We ran Boltzmann equation in PET-MAD, on a structure that the potential relaxed and DFT didn't on K6CdTl6Pb6 [R-3] (temperature: 300) and found that its relative coherence contribution to the lattice thermal conductivity at room temperature (BTE, machine-learned potential) is 43.85 %, its Γ_4ph/Γ_total of heat-carrying modes (300 K, BTE, ML potential) is 16.5 %, its κ-weighted median phonon MFP (MLIP, BTE, 300 K) is 14.9 nm, its BTE-calculated a-axis lattice thermal conductivity κL at room temperature using a machine learning potential (MLP) is 0.22 W/m·K, its κL along b at room temperature (BTE, MLIP) is 0.22 W/m·K and its lattice thermal conductivity along [001] at room temperature obtained by solving the BTE with MLIP force constants is 0.28 W/m·K.
We ran Boltzmann equation in PET-MAD, on a structure that the potential relaxed and DFT didn't on orthorhombic Ca2 O4 Pt1 [Pbam] (temperature: 300) and found that its relative coherence contribution to the lattice thermal conductivity at room temperature (BTE, machine-learned potential) is 1.80 %, its Γ_4ph/Γ_total of heat-carrying modes (300 K, BTE, ML potential) is 7.1 %, its κ-weighted median phonon MFP (MLIP, BTE, 300 K) is 43.1 nm, its BTE-calculated a-axis lattice thermal conductivity κL at room temperature using a machine learning potential (MLP) is 7.79 W/m·K, its κL along b at room temperature (BTE, MLIP) is 11.27 W/m·K and its lattice thermal conductivity along [001] at room temperature obtained by solving the BTE with MLIP force constants is 29.03 W/m·K.
When tetragonal Ag1 Al1 Te2 [I-42d] (temperature: 300) is calculated with Boltzmann equation in PET-MAD, on a structure that the potential relaxed and DFT didn't, the relative coherence contribution to the lattice thermal conductivity at room temperature (BTE, machine-learned potential) is 3.25 %, the Γ_4ph/Γ_total of heat-carrying modes (300 K, BTE, ML potential) is 21.6 %, the κ-weighted median phonon MFP (MLIP, BTE, 300 K) is 94.3 nm, the BTE-calculated a-axis lattice thermal conductivity κL at room temperature using a machine learning potential (MLP) is 2.44 W/m·K, the κL along b at room temperature (BTE, MLIP) is 2.44 W/m·K and the lattice thermal conductivity along [001] at room temperature obtained by solving the BTE with MLIP force constants is 2.29 W/m·K.
We ran Boltzmann equation in PET-MAD, on a structure that the potential relaxed and DFT didn't on rhombohedral K1 La1 O2 [R-3m] (temperature: 300) and found that its relative coherence contribution to the lattice thermal conductivity at room temperature (BTE, machine-learned potential) is 3.50 %, its Γ_4ph/Γ_total of heat-carrying modes (300 K, BTE, ML potential) is 10.9 %, its κ-weighted median phonon MFP (MLIP, BTE, 300 K) is 12.7 nm, its BTE-calculated a-axis lattice thermal conductivity κL at room temperature using a machine learning potential (MLP) is 5.68 W/m·K, its κL along b at room temperature (BTE, MLIP) is 5.68 W/m·K and its lattice thermal conductivity along [001] at room temperature obtained by solving the BTE with MLIP force constants is 2.11 W/m·K.
We ran Boltzmann equation in PET-MAD, on a structure that the potential relaxed and DFT didn't on monoclinic Ir3 K1 Pt2 Te10 Tl2 [C2/m] (temperature: 300) and found that its relative coherence contribution to the lattice thermal conductivity at room temperature (BTE, machine-learned potential) is 20.53 %, its Γ_4ph/Γ_total of heat-carrying modes (300 K, BTE, ML potential) is 15.6 %, its κ-weighted median phonon MFP (MLIP, BTE, 300 K) is 6.5 nm, its BTE-calculated a-axis lattice thermal conductivity κL at room temperature using a machine learning potential (MLP) is 1.43 W/m·K, its κL along b at room temperature (BTE, MLIP) is 1.16 W/m·K and its lattice thermal conductivity along [001] at room temperature obtained by solving the BTE with MLIP force constants is 0.52 W/m·K.
We ran Boltzmann equation in PET-MAD, on a structure that the potential relaxed and DFT didn't on monoclinic Ba1 Hf2 Hg1 O12 Sr2 Zr2 [C2] (temperature: 300) and found that its relative coherence contribution to the lattice thermal conductivity at room temperature (BTE, machine-learned potential) is 37.69 %, its Γ_4ph/Γ_total of heat-carrying modes (300 K, BTE, ML potential) is 9.9 %, its κ-weighted median phonon MFP (MLIP, BTE, 300 K) is 2.6 nm, its BTE-calculated a-axis lattice thermal conductivity κL at room temperature using a machine learning potential (MLP) is 1.79 W/m·K, its κL along b at room temperature (BTE, MLIP) is 1.77 W/m·K and its lattice thermal conductivity along [001] at room temperature obtained by solving the BTE with MLIP force constants is 1.70 W/m·K.
When cubic Cd1 Te2 [Pa-3] (temperature: 300) is calculated with Boltzmann equation in PET-OMAD, on a structure that the potential relaxed and DFT didn't, the relative coherence contribution to the lattice thermal conductivity at room temperature (BTE, machine-learned potential) is 18.63 %, the Γ_4ph/Γ_total of heat-carrying modes (300 K, BTE, ML potential) is 9.8 %, the κ-weighted median phonon MFP (MLIP, BTE, 300 K) is 15.7 nm, the BTE-calculated a-axis lattice thermal conductivity κL at room temperature using a machine learning potential (MLP) is 0.88 W/m·K, the κL along b at room temperature (BTE, MLIP) is 0.88 W/m·K and the lattice thermal conductivity along [001] at room temperature obtained by solving the BTE with MLIP force constants is 0.88 W/m·K.
We ran Boltzmann equation in PET-MAD, on a structure that the potential relaxed and DFT didn't on tetragonal B1 O4 V1 [I-4] (temperature: 300) and found that its relative coherence contribution to the lattice thermal conductivity at room temperature (BTE, machine-learned potential) is 4.81 %, its Γ_4ph/Γ_total of heat-carrying modes (300 K, BTE, ML potential) is 28.2 %, its κ-weighted median phonon MFP (MLIP, BTE, 300 K) is 10.4 nm, its BTE-calculated a-axis lattice thermal conductivity κL at room temperature using a machine learning potential (MLP) is 9.03 W/m·K, its κL along b at room temperature (BTE, MLIP) is 9.03 W/m·K and its lattice thermal conductivity along [001] at room temperature obtained by solving the BTE with MLIP force constants is 6.29 W/m·K.
We ran Boltzmann equation in PET-OMat, on a structure that the potential relaxed and DFT didn't on tetragonal Cu1 Hg3 O4 [P-4] (temperature: 300) and found that its relative coherence contribution to the lattice thermal conductivity at room temperature (BTE, machine-learned potential) is 47.00 %, its Γ_4ph/Γ_total of heat-carrying modes (300 K, BTE, ML potential) is 19.0 %, its κ-weighted median phonon MFP (MLIP, BTE, 300 K) is 4.6 nm, its BTE-calculated a-axis lattice thermal conductivity κL at room temperature using a machine learning potential (MLP) is 0.96 W/m·K, its κL along b at room temperature (BTE, MLIP) is 0.96 W/m·K and its lattice thermal conductivity along [001] at room temperature obtained by solving the BTE with MLIP force constants is 0.60 W/m·K.
We ran Boltzmann equation in PET-MAD, on a structure that the potential relaxed and DFT didn't on trigonal K1 Mg4 Se6 Y1 [P-3m1] (temperature: 300) and found that its relative coherence contribution to the lattice thermal conductivity at room temperature (BTE, machine-learned potential) is 2.00 %, its Γ_4ph/Γ_total of heat-carrying modes (300 K, BTE, ML potential) is 12.0 %, its κ-weighted median phonon MFP (MLIP, BTE, 300 K) is 34.2 nm, its BTE-calculated a-axis lattice thermal conductivity κL at room temperature using a machine learning potential (MLP) is 8.99 W/m·K, its κL along b at room temperature (BTE, MLIP) is 8.99 W/m·K and its lattice thermal conductivity along [001] at room temperature obtained by solving the BTE with MLIP force constants is 2.43 W/m·K.
We ran Boltzmann equation in PET-MAD, on a structure that the potential relaxed and DFT didn't on rhombohedral perovskite LaAlO₃ (temperature: 300) and found that its relative coherence contribution to the lattice thermal conductivity at room temperature (BTE, machine-learned potential) is 7.00 %, its Γ_4ph/Γ_total of heat-carrying modes (300 K, BTE, ML potential) is 7.0 %, its κ-weighted median phonon MFP (MLIP, BTE, 300 K) is 5.4 nm, its BTE-calculated a-axis lattice thermal conductivity κL at room temperature using a machine learning potential (MLP) is 11.65 W/m·K, its κL along b at room temperature (BTE, MLIP) is 11.65 W/m·K and its lattice thermal conductivity along [001] at room temperature obtained by solving the BTE with MLIP force constants is 13.12 W/m·K. Experimentally, it has a thermal conductivity of 0.32 W/(cm K) (single crystal, substrate at superconducting YBCO bolometer operating temperature).
We ran Boltzmann equation in PET-MAD, on a structure that the potential relaxed and DFT didn't on tetragonal Au1 Cs1 Cu1 O2 Rb1 [P4/mmm] (temperature: 300) and found that its relative coherence contribution to the lattice thermal conductivity at room temperature (BTE, machine-learned potential) is 20.00 %, its Γ_4ph/Γ_total of heat-carrying modes (300 K, BTE, ML potential) is 11.0 %, its κ-weighted median phonon MFP (MLIP, BTE, 300 K) is 9.7 nm, its BTE-calculated a-axis lattice thermal conductivity κL at room temperature using a machine learning potential (MLP) is 0.65 W/m·K, its κL along b at room temperature (BTE, MLIP) is 0.65 W/m·K and its lattice thermal conductivity along [001] at room temperature obtained by solving the BTE with MLIP force constants is 0.82 W/m·K.
We ran Boltzmann equation in PET-MAD, on a structure that the potential relaxed and DFT didn't on GaPON2 [Cc] (temperature: 300) and found that its relative coherence contribution to the lattice thermal conductivity at room temperature (BTE, machine-learned potential) is 0.52 %, its Γ_4ph/Γ_total of heat-carrying modes (300 K, BTE, ML potential) is 10.9 %, its κ-weighted median phonon MFP (MLIP, BTE, 300 K) is 121.1 nm, its BTE-calculated a-axis lattice thermal conductivity κL at room temperature using a machine learning potential (MLP) is 18.93 W/m·K, its κL along b at room temperature (BTE, MLIP) is 18.92 W/m·K and its lattice thermal conductivity along [001] at room temperature obtained by solving the BTE with MLIP force constants is 20.53 W/m·K.
We ran Boltzmann equation in PET-OMat, on a structure that the potential relaxed and DFT didn't on hexagonal Al1 Mo1 O3 [P6₃/mmc] (temperature: 300) and found that its relative coherence contribution to the lattice thermal conductivity at room temperature (BTE, machine-learned potential) is 0.55 %, its Γ_4ph/Γ_total of heat-carrying modes (300 K, BTE, ML potential) is 2.4 %, its κ-weighted median phonon MFP (MLIP, BTE, 300 K) is 75.0 nm, its BTE-calculated a-axis lattice thermal conductivity κL at room temperature using a machine learning potential (MLP) is 66.44 W/m·K, its κL along b at room temperature (BTE, MLIP) is 66.44 W/m·K and its lattice thermal conductivity along [001] at room temperature obtained by solving the BTE with MLIP force constants is 27.88 W/m·K.
We ran Boltzmann equation in PET-MAD, on a structure that the potential relaxed and DFT didn't on Ag2MgPtS4 [C2/m] (temperature: 300) and found that its relative coherence contribution to the lattice thermal conductivity at room temperature (BTE, machine-learned potential) is 2.11 %, its Γ_4ph/Γ_total of heat-carrying modes (300 K, BTE, ML potential) is 12.7 %, its κ-weighted median phonon MFP (MLIP, BTE, 300 K) is 30.2 nm, its BTE-calculated a-axis lattice thermal conductivity κL at room temperature using a machine learning potential (MLP) is 7.68 W/m·K, its κL along b at room temperature (BTE, MLIP) is 7.96 W/m·K and its lattice thermal conductivity along [001] at room temperature obtained by solving the BTE with MLIP force constants is 3.78 W/m·K.
When tetragonal Ge1 Hg1 Li2 Te4 [I-42m] (temperature: 300) is calculated with Boltzmann equation in PET-MAD, on a structure that the potential relaxed and DFT didn't, the relative coherence contribution to the lattice thermal conductivity at room temperature (BTE, machine-learned potential) is 2.13 %, the Γ_4ph/Γ_total of heat-carrying modes (300 K, BTE, ML potential) is 17.8 %, the κ-weighted median phonon MFP (MLIP, BTE, 300 K) is 79.1 nm, the BTE-calculated a-axis lattice thermal conductivity κL at room temperature using a machine learning potential (MLP) is 2.43 W/m·K, the κL along b at room temperature (BTE, MLIP) is 2.43 W/m·K and the lattice thermal conductivity along [001] at room temperature obtained by solving the BTE with MLIP force constants is 1.82 W/m·K.